Calculated properties

We ran OFR2 on a tetragonal NbTaC2(0 0 1) slab (I41/amd) (film thickness 11.1 Å) and found that its electronic DOS in a window of about ±0.2 eV centered on the Fermi energy is 0.362 states/eV per atom.

We ran PBEsol on a tetragonal ZnPt2Sc(1 0 0) slab (I-4m2) (film thickness 7.6 Å) and found that its electronic DOS in a window of about ±0.2 eV centered on the Fermi energy is 0.553 states/eV per atom.

When the (001) surface of Ni2B (Pnma) (9.3 Å film) is calculated with r2SCAN, the electronic DOS in a window of about ±0.2 eV centered on the Fermi energy is 0.545 states/eV per atom.

When a tetragonal GaRh2CaSi(1 0 0) slab (I4mm) (film thickness 4.1 Å) is calculated with r2SCAN, the electronic DOS in a window of about ±0.2 eV centered on the Fermi energy is 0.702 states/eV per atom.